With PBEsol on HSE06 geometries, we obtain for Cr_Sn in cassiterite (SnO2) (charge +1, spin 1/2, about D2h symmetry, nucleus: O with 1 Cr at 1.89 Å and 2 Sn at 2.15 Å, 1.89 Å from the atom with the most spin, mean of 2 alike) (remark: the ground state is unsure) an isotropic ¹⁷O hyperfine coupling a of 1.42 MHz, an axial ¹⁷O hyperfine coupling b (A∥ = a + 2b) of 2.88 MHz, a quadrupole coupling eQVzz/h of ¹⁷O of 4.36 MHz and a net spin on the atom (in its Voronoi cell) of -0.035 electrons.
Calculations on the conversion of surface-bound AlH(N(CH3)3) to surface-bound Al(N(CH3)3) plus one H adatom on the aluminum/ruthenium-terminated (110) face of RuAl with harmonic transition-state theory on rev-vdW-DF2 (remark: this method missed its lab check on barriers) yield a log10 of the forward rate constant in s⁻¹ (200 °C) of 12.9, a log10 of the forward rate constant in s⁻¹ (300 °C) of 13.0, a log10 of the forward rate constant in s⁻¹ (400 °C) of 13.1 and a log10 of the backward rate constant in s⁻¹ (300 °C, per site at unit coverages) of 13.1.
With ωB97M-V/SMD//B3LYP-D4, we obtain for the attack of H3PO4(aq) that breaks the Si–N bond of Si(OH)3-NH2 (a cluster representing silicon nitride) (associative pathway, 6 additional explicit waters, etchant concentration 1 mol/L) (remark: this method missed its lab check; the change with temperature is unreliable; ωB97M-V's Si-N barriers are far below those from measured etch rates) a Gibbs energy barrier at 80 °C (largest rise from the reactants or any minimum reached first) of 26.7 kJ/mol, a log10 of the Eyring rate per bond in s⁻¹ (80 °C, 1 mol/L of etchant) of 8.9, a Gibbs energy barrier at 160 °C (largest rise from the reactants or any minimum reached first) of 33.0 kJ/mol and a log10 of the Eyring rate per bond in s⁻¹ (160 °C, 1 mol/L of etchant) of 9.0.
Calculations on Ni_Zr in monoclinic ZrO2 (charge -1, spin 1/2, about C1 symmetry, nucleus: O with 2 Zr at 2.01 to 2.09 Å and 1 Ni at 2.18 Å, 2.18 Å from the atom with the most spin) with r2SCAN on HSE06 geometries yield a quadrupole coupling eQVzz/h of ¹⁷O of -2.33 MHz and a net spin on the atom (in its Voronoi cell) of 0.079 electrons.
With r2SCAN + T-matrix, we obtain for Nb on Si's site in 4H-SiC [P63mc] (4H polytype, quasi-cubic (k) Si site, charge -1, 2 unpaired electrons) (remark: not checked against measurements; the defect's scattering is probably a little low; a charged defect's resonance can depend on the cell's size; leaves out scattering by the defect's spin or reorientation; rough, as its electronic state depends on the k-points) a lowest resonant phonon-scattering frequency (sharp or broad, from the scattering phase shifts) of 3.6 THz.
Calculations on the gas-phase ligand exchange TaHF4 + BH3 → TaH2F3 + BH2F with ωB97X-D3(BJ) yield a Ta-F distance (reacting bond in the first reactant) of 1.85 Å, a Ta-F Mayer bond order (reacting bond in the first reactant) of 1.06, a Hirshfeld charge on the Ta in the first reactant of 0.94 e, a B-H distance (reacting bond in the second reactant) of 1.20 Å, a B-H Mayer bond order (reacting bond in the second reactant) of 0.98 and a Hirshfeld charge on the B in the second reactant of 0.18 e.
With r2SCAN meta-GGA, we obtain for V at the Cu(111)/TaN(0001) coincidence interface with Ta-terminated WC-type TaN (site of lowest segregation energy, one solute atom per 0.66 nm², near-coincidence match of 4:3 surface cells, in-plane rotation 30°, misfit accommodated by straining TaN -0.6% and -0.6%) (remark: an idealized interface, with no sites tried inside the TaN) a shortest V-Cu distance from the solute of 2.41 Å, a shortest V-Ta distance from the solute of 2.53 Å, a Bader charge of the V solute of 0.85 e, a Hirshfeld magnetic moment of the V solute of 1.58 μB and a Voronoi volume of the V solute of 13.0 Å³.
Calculations on BH3* dissociation to BH2* + H* on O/Ru(0001) with 11.8 O atoms/nm² (A = 1.02 nm²) with harmonic transition-state theory on optB88-vdW//rev-vdW-DF2 (remark: the same calculation in rev-vdW-DF2 missed its lab check on clean surfaces' barriers; any barrier to entering the layer is left out) yield a log10 of the reaction probability per collision from the gas (300 °C, if the layer doesn't block it) of 0.0.
Calculations on the reaction HBr(g) → Br(surface) + 1/2 H2(g) on rearranged form of bare C54-TiSi2(001), after adsorbing 3.8 Br per nm² (cell area 1.57 nm²) with rev-vdW-DF2//r2SCAN+rVV10 (remark: not checked against measurements; a rebuilt layer, which a real surface needn't reach) yield a mean reaction energy (from zero up to this coverage) of -1.92 eV.
With r2SCAN meta-GGA, we obtain for an O atom (bonded to 1 In and 2 Ga; 3.71 Å from the defect) at an O vacancy holding one H (charge -1; as H on metal; the missing O was bonded to 1 In and 3 Ga; nearest metals Ga at 1.7 Å, Ga at 1.9 Å, Ga at 2.2 Å, In at 2.5 Å and Ga at 3.4 Å) in non-crystalline In-Ga oxide of metal composition In:Ga = 1:2 (remark: such values missed their lab check; a learned potential made the glass; it may ionize in a larger cell; metals trap two of the electrons, and in HSE06 such forms are almost never as stable as charge +1) a quadrupole coupling C_Q of ¹⁷O of 5.39 MHz and a field-gradient asymmetry η of 0.61.
Calculations on Pt on Zn's site in MgZnSe2 [P-4m2] (an ordered alloy) with DD-RSH-CAM (remark: spin-orbit coupling matters here, and is left out; less sure for a partly filled d or f shell; a charge may not be stable) yield a transition level above valence band (+2/+1) of 0.05 eV and a transition level below conduction band (+2/+1) of 3.71 eV.
Calculations on an O atom (neighbours Zn at 2.01 Å (which has 4 O), In at 2.12 Å (5 O), In at 2.15 Å (5 O), Ga at 2.19 Å (4 O); 3.83 Å from the defect) at an O vacancy holding one H (charge -1; as H on metal; the missing O was bonded to 2 In and 1 Zn; nearest metals In at 1.8 Å, In at 1.9 Å, Zn at 2.2 Å, Ga at 2.8 Å and Ga at 3.0 Å) in am-InGaZnO4 with r2SCAN meta-GGA (remark: not checked against measurements; a learned potential made the glass; the structure isn't a minimum in HSE06; it may ionize in a larger cell; metals trap two of the electrons, and in HSE06 such forms are almost never as stable as charge +1; without the cell's charged background, about 0.2 eV higher per unit of positive charge; with the core hole its sign may differ) yield an initial-state O 1s binding-energy shift (relative to its element's mean in the defect-free film) of 0.01 eV and an initial-state O 1s binding-energy shift (relative to the same atom without the defect) of -0.44 eV.
Calculations on an ordered monolayer of the alcohol C12H26O (R-OH → RO* + ½ H2, R = dodecyl) on pristine (111) facet of Al (surface density 4.15 molecules per nm², 2 in each cell) with rev-vdW-DF2 (remark: this kind of calculation missed its lab check) yield a monolayer thickness (from the uncoated surface's top atom to the molecules', not counting H) of 13.2 Å.
With LAK on r2SCAN geometries, we obtain for a Zn atom (bonded to 4 O; 3.86 Å from the defect) at interstitial H (charge +1; as a hydroxyl; nearest metals Zn at 2.4 Å, Ga at 2.4 Å, In at 2.4 Å, In at 2.5 Å and Zn at 2.6 Å) in amorphous In-Ga-Zn oxide (In:Ga:Zn = 5:1:3) (remark: such values missed their lab check; a learned potential made the glass; the sign means little, as η is near 1) a quadrupole coupling C_Q of ⁶⁷Zn of -21.5 MHz.
With harmonic transition-state theory on rev-vdW-DF2, we obtain for SiHI2* → SiI2* + H* on the Mo/Si-terminated (110) surface of tetragonal MoSi2 (remark: this method missed its lab check on barriers) a log10 of the forward rate constant in s⁻¹ (200 °C) of 4.7, a log10 of the forward rate constant in s⁻¹ (300 °C) of 6.2, a log10 of the forward rate constant in s⁻¹ (400 °C) of 7.3 and a log10 of the backward rate constant in s⁻¹ (300 °C, per site at unit coverages) of 7.2.
With HSE06 on r2SCAN geometries, we obtain for Ga-site Be at the 90° Sb-core Shockley partial in GaSb [F-43m, cubic] (Burgers vector 1/6⟨112⟩, line along ⟨110⟩, glide plane (111), core structure: glide set, with the double-period reconstruction, one defect per 17.3 Å of line) (remark: not checked against measurements; an electronic state is unsure) a most stable charge state (at the core, Fermi level at mid-gap) of -1 e and a most stable charge state (in the bulk, Fermi level at mid-gap) of -1 e.